Calculated properties

- transformation of surface-bound Ta(NH3)F4 into surface-bound Ta(NH2)(HF)F3 on the nitrogen-terminated (10-11) face of epsilon-TaN: rev-vdW-DF2 (remark: this method missed its lab check; only an estimate, as no saddle converged) forward barrier Ea,fwd, referenced to the adsorbed reactant 2.26 eV
- 4H-silicon carbide, technetium at the silicon position, lowest-energy configuration for each charge state: r2SCAN meta-GGA (remark: not checked against measurements) (0/+1) thermodynamic transition level above the valence band edge 1.37 eV, dε(+1/0)/dP, referenced to the VBM 5 meV/GPa, pressure coefficient of EC − ε(+1/0) -3 meV/GPa
- Au solute atom at the Σ9 (114) symmetric tilt grain boundary about the [1-10] axis in body-centred cubic Mo, solute swapped for a Mo atom 1.9 Å from the plane of the boundary, one per 0.84 nm² of boundary area: r2SCAN meta-GGA (remark: this method missed its lab check) E_seg relative to a substitutional site in bulk Mo (negative if bound) -0.78 eV
- Pt atom occupying an Ta site in amorphous Ta50Si20N30, averaged over sites: r2SCAN meta-GGA (remark: a learned potential made the glass) electrons lost by Pt according to Bader charge analysis -1.19 e, Bader region volume of the Pt atom 21.2 Å^3, local moment on the Pt atom 0.0 μB, NN distance around Pt 2.25 angstrom
- TiN(001)/a-ZrO2/TiN(001) MIM structure, N atom (bonded to 5 Ti at 2.06 to 2.14 Å; in the electrode's outer plane) in a stack: PBEsol ΔSCF on r2SCAN geometries (remark: atoms' shifts narrowly missed their lab check; one small model of the interface; the stack has a lower, rebuilt form) N 1s binding energy relative to the Fermi level, calibrated to one measured line 396.88 eV, XPS binding-energy shift of N 1s referenced to the average line in the electrode's interior -0.51 eV, initial-state N 1s binding-energy shift with respect to the average line position in the electrode interior -0.41 eV, screening part of the N 1s XPS chemical shift, measured from the mean peak position inside the electrode -0.10 eV
- the aqueous cleavage of the Ti-N bond of Ti(OOH)(OH)2-NHTi(OH)3 (a cluster model of titanium nitride in peroxide) by HF, 3 further explicit waters, etchant at 1 mol/L, a path on which the metal first binds the new group: ωB97M-V/C-PCM//B3LYP-D4 (remark: this method missed its lab check; the metal has fewer neighbors than in many solids, so may react far more easily than its film; the metal may hold too few waters; ωB97M-V's barriers on metals are below measured ones; forms with a further bridge, which can be much lower, were left out) Gibbs free energy barrier at 25 °C (largest rise from the reactants or any preceding minimum) 36.1 kJ/mol, log10(k_Eyring/s⁻¹) per bond at 25 °C with 1 mol/L etchant 6.5
- bare (110) face of tungsten, tetrakis(dimethylamido)hafnium adsorbed on a full inhibitor layer of CF3COOH (bound by CF3COOH → C2OF3* + O* + ½ H2; 3.4 per nm²), 1.48 nm² periodic slab model: transition-state theory on r2SCAN+rVV10 (remark: not checked against measurements; the adsorbed precursor is ionized, so this holds only at about one per cell; with estimated vibrations) Arrhenius E_des for intact molecular desorption at 250 °C 1.20 eV, log10 of the prefactor of molecular desorption in s⁻¹ at 250 °C 19.1, 150 °C rate constant for desorption as the intact molecule, as log10(k/s⁻¹) 4.8, 250 °C rate constant for desorption as the intact molecule, as log10(k/s⁻¹) 7.5, 350 °C rate constant for desorption as the intact molecule, as log10(k/s⁻¹) 9.4
- the gas-phase ion-pair formation e⁻ + AlEtCl → AlEt⁺ + Cl⁻ + e⁻: B2GP-PLYP-D3(BJ)//ωB97X-D3(BJ) (remark: not checked against measurements) Eth (thermochemical, 0 K) 7.55 eV
- α-quartz silicon dioxide, germanium–boron complex (Ge_{Si}–B_{Si}), charge 0, spin 1/2, about C1 symmetry, nucleus: O with 1 Ge at 1.77 Å, with the most spin: r2SCAN on HSE06 geometries eQV_zz/h at the ¹⁷O nucleus -14.4 MHz, Voronoi atomic spin population ρ 0.929 electrons
- free pair of neutral rhenium and gold atoms, classical trajectories on the repulsive branch of the lowest potential curve found, Re impinging on stationary Au, laboratory impact energy: scalar-relativistic r2SCAN (remark: not checked against measurements) nuclear contribution to the stopping cross section at 195 eV 537 eV Å², nuclear contribution to the stopping cross section at 584 eV 1080 eV Å², nuclear contribution to the stopping cross section at 1945 eV 2180 eV Å², nuclear contribution to the stopping cross section at 5836 eV 3840 eV Å²
- silicon, lithium at an interstitial site, defects of charge +1 at 1 × 10²⁰ cm⁻³, no scattering by free electrons or holes: PBEsol (partly with r2SCAN force constants) + T-matrix and Boltzmann transport (remark: the same calculation in r2SCAN missed its lab check on dopants that give free carriers) average phonon-defect relaxation rate 1/τ at 1 THz, force-constant change only 0.0095 ns⁻¹, average phonon-defect relaxation rate 1/τ at 1.5 THz, force-constant change only 0.055 ns⁻¹, average phonon-defect relaxation rate 1/τ at 2 THz, force-constant change only 0.22 ns⁻¹, average phonon-defect relaxation rate 1/τ at 3 THz, force-constant change only 5.0 ns⁻¹, average phonon-defect relaxation rate 1/τ at 4 THz, force-constant change only 30 ns⁻¹, average phonon-defect relaxation rate 1/τ at 6 THz, force-constant change only 63 ns⁻¹
- Co solute at the Σ13 (431)/[-111] symmetrical tilt grain boundary of fcc Cu, solute swapped for a Cu atom 2.8 Å from the plane of the boundary, one per 0.98 nm² of boundary area: r2SCAN meta-GGA (remark: this method missed its lab check) E_seg relative to a substitutional site in bulk Cu (negative if bound) 0.01 eV
- tetragonal (P42/nmc) HfO2 with Al on 3.12% of the cation sites, Gd on 3.12% of the cation sites and compensating vacancies on 1.56% of the O sites, stress-free, one quasi-random Hf30AlGdO63 cell: r2SCAN+rVV10 (remark: this method missed its lab check; the tetragonal cell is distorted, and is tetragonal only on average; linear only in small fields) mean strain-clamped static permittivity, electronic plus ionic 34.1, smallest principal value of εr^S (static) 19.4, second-largest principal static permittivity at constant strain 38.5, greatest principal value of the static relative permittivity tensor at zero strain change 44.5
- clean silicon (001) surface with a 2×1 reconstruction, reaction AsH3(g) → AsH2* + H* (dissociative adsorption; AsH2 goes to the Ga atom and H to the Si atom) at the two atoms of one dimer (bare Si and bare Ga), 2.36 nm² simulation cell: r2SCAN+rVV10 new As-Ga bond length in the product 2.44 angstrom, new H-Si bond length in the product 1.49 angstrom
- wz-ZnO:Na,Ga with 25% Na and 25% Ga as percentages of all cation sites, stress-free, Zn24Na12Ga12O48 SQS supercell, one configuration, monodomain: r2SCAN meta-GGA (remark: the same calculation in r2SCAN+rVV10 missed its lab check; the gap is narrow, which makes responses unsure) d33 15.6 pm/V, d31 -7.3 pm/V, d15 -11.7 pm/V, effective piezoelectric coefficient d33,f of a clamped film along c 7.82 pm/V
- Si2N• center near the Si3N4/Si(001) interface, 1.6 Å into the amorphous Si3N4 from interface 2, total charge 0, reaction: N• + H2 → N-H + H: HSE06 + transition-state theory with a kT/h prefactor (remark: one path at one site in one model; the bonds that change differ from those named; the released atom ends up bonded, not free; a carrier stays in the bands, so the reacting atoms have another charge; not checked against measurements) log10(kf/s⁻¹) with zero-point energy correction at 125 °C 10.1, log10(kf/s⁻¹) with zero-point energy correction at 400 °C 11.5, common logarithm of the zero-point-corrected back-reaction rate in s⁻¹ at 125 °C 7.4, common logarithm of the zero-point-corrected back-reaction rate in s⁻¹ at 400 °C 9.9
- cyclo[CH2CH2CHCHCH] adsorbed on Ni/Si-terminated NiSi(010) (axes b < a < c): r2SCAN+rVV10//rev-vdW-DF2 (remark: the same calculation in rev-vdW-DF2 missed its lab check) formation energy w.r.t. CH4(g) + H2(g) 3.92 eV
- Pca2₁ HfO2, -2% biaxially strained (011) film, homogeneous polarization reversal, O ions traversing the metal planes, Pbcm path: HSE06 on r2SCAN+rVV10 geometries (remark: not checked against measurements) polarization reversal barrier 189.2 meV per formula unit
- HfSi in Pnma, (011) surface, outer planes as cut: Si2/Hf2/Hf2/Si2 at depths of 0.0/0.8/1.6/2.4 Å, axes: 6.9 × 3.8 × 5.2 Å: optB88-vdW//rev-vdW-DF2 (remark: not checked against measurements) E_surf 2.03 J/m2
- N_O in a-InGaZnO4 (cooling rate 270 K/ps), oxygen site, original nearest neighbors: Ga 1.89 Å, Zn 2.04 Å, Zn 2.04 Å, Zn 2.10 Å: HSE06 hybrid DFT (remark: a learned potential made the glass; not checked against measurements, and a related check on crystals missed; a single hole may be bound too weakly; one site in one model; may include the glass's own relaxation) effective Hubbard correlation energy U of the defect -0.45 eV
- adsorbate-free Ru (0001) facet, surface Ru atom (bonded to H and 9 Ru; level with the adsorbate-free surface's top heavy atom; one of 3 alike) beside reacted HCl (split into Cl (on Ru) and H (on Ru)), coverage 0.99 × 10¹⁴ cm⁻²: r2SCAN+rVV10 (remark: other products may be lower) d(Ru–H) 1.90 angstrom, min. Ru-Ru bond distance 2.57 angstrom, longest Ru–Ru bond length 2.74 angstrom
- gas-phase reaction SnH3(OiPr) → SnH3 + OiPr: ωB97M(2)//PBE0-D3(BJ) (remark: not checked against measurements) bond strength as the dissociation enthalpy at T = 298 K 334.0 kJ/mol
- a-InGaZnO (In:Ga:Zn = 5:1:3), O atom (bonded to 3 In and 1 Zn; 3.41 Å from the defect) at an O vacancy (charge 0; the missing O was bonded to 4 In; nearest metals In at 1.7 Å, In at 1.9 Å, In at 2.1 Å, In at 2.6 Å and Zn at 3.2 Å): r2SCAN meta-GGA (remark: not checked against measurements; a learned potential made the glass; it may ionize in a larger cell; with the core hole its sign may differ) initial-state ΔBE(O 1s) vs. the O mean in the defect-free film 0.28 eV, initial-state oxygen 1s core-electron binding energy minus that of the same atom without the defect 0.40 eV
- Al2O3 on In0.5Ga0.5As(001) with cation termination, Ga atom (bonded to 1 H at 1.55 Å, 1 O at 1.91 Å and 2 As at 2.46 to 2.58 Å; 0.5 Å into the In0.5Ga0.5As from the interface) in a stack: HSE06 ΔSCF (remark: atoms' shifts narrowly missed their lab check; one small model of the interface; the alloy is an ordered stand-in) ΔEB(Ga 2p) referenced to the average line position inside the In0.5Ga0.5As 0.02 eV
- a-InGaZnO (In:Ga:Zn = 2:2:1), O atom (neighbours Ga at 1.81 Å (which has 4 O), Ga at 1.84 Å (4 O), In at 2.20 Å (6 O); 2.38 Å from the defect) at interstitial H (charge -1; as H on metal; nearest metals In at 1.7 Å, Ga at 2.5 Å, Ga at 2.6 Å, Ga at 3.3 Å and Ga at 3.3 Å): HSE06 ΔSCF on r2SCAN geometries (remark: not checked against measurements; a learned potential made the glass; the structure isn't a minimum in HSE06; usually not the lowest form at this charge; without the cell's charged background, about 0.2 eV higher per unit of positive charge) O 1s chemical shift in binding energy, referenced to the average of all O sites in the defect-free film -0.01 eV
- cobalt monosilicide in P2_13, Si excess of 0.2 at.%: PBEsol + dilute-defect thermodynamics (remark: the same calculation in r2SCAN missed its lab check on diffusion in compounds; a lower path may exist) effective diffusion activation energy at 300 °C, divacancy mechanism, including formation and migration terms 4.39 eV
- hydrogen loss from adsorbed CH2N (CH2N* → HCN* + H*) on the Si/Ti-terminated C54-TiSi2(131) slab with bulk axes a < b < c: rev-vdW-DF2 (remark: not checked against measurements; the surface itself rearranges) ΔE of reaction with adsorbates at infinite separation 0.72 eV
- B2 IrAl: r2SCAN meta-GGA unit-cell edge length a 2.9936 angstrom [measured: a = 2.985 Å (B2)]
- an isolated pair of neutral Ni and Ge atoms, lowest electronic state found, spin-unrestricted: scalar-relativistic MP2 (remark: unlike r2SCAN's) net unpaired electron count at an internuclear distance of 0.7 Å 0.00, net unpaired electron count at an internuclear distance of 0.8 Å 0.00, net unpaired electron count at an internuclear distance of 1.2 Å 0.00, net unpaired electron count at an internuclear distance of 1.3 Å 0.00
- gas-phase reaction SiI3OCH(CH3)2 → SiI2OCH(CH3)2 + I: ωB97M(2)//PBE0-D3(BJ) (remark: not checked against measurements) enthalpy of reaction at 298 K 297.5 kJ/mol
- intermediate of the gas-phase protolysis Mo(CH2CHCH2)Cp(CO)2 + HCl → MoCpCl(CO)2 + CH3CHCH2, S = 0, reacting bonds present: only the original Mo-C and the newly formed H-C: r2SCAN-D4//ωB97X-D3(BJ) (remark: not checked against measurements) relative enthalpy at 298 K (vs. separated reactants) 86.9 kJ/mol
- bare Rh(111), surface Rh atom (bonded to 9 Rh, and to Ru of the adsorbate; level with the adsorbate-free surface's top heavy atom) beside the adsorbed product of the step Ru(dmbd)(CO)3 → Ru(dmbd)(CO)2* + CO* (dmbd = 2,3-dimethylbutadiene), coverage 1.01 per nm²: r2SCAN on r2SCAN+rVV10 geometries (remark: the product may have lower forms) initial-state Bader charge of Rh (no core hole) -0.12 e, final-state Bader charge of Rh, including the core-hole charge -0.22 e